We ran GLLB-SC on Al1 Ga1 Te2 in Cm, No. 8 ((001)-plane biaxial strain: +3%, cell clamped out of plane) and found that its average electron effective mass is 0.15 m0.